Computed values

Compound & Symmetry & System & Method & Result \\
\hline
BaAl$_{2}$ZrO$_{6}$ & P2$_{1}$/c & - & MACE-MPA-0 (machine-learned potential) & V/N 14.3 Å³/atom \\
YSc$_{4}$GaN$_{6}$ & P3m1 & - & rMS-RPBEl & direction-averaged hole mass m$_{h}$ (harmonic mean) 0.626 m0 \\
PbGe4O9 & C2 & +3.6% uniaxial strain along [100] & HSEsol & computed electronic band gap 5.15 eV \\
Cs$_{2}$SnPbSe$_{6}$ & P1 & -2% biaxial strain parallel to (001) & GGA-PBEsol & computed electronic band gap 0.36 eV \\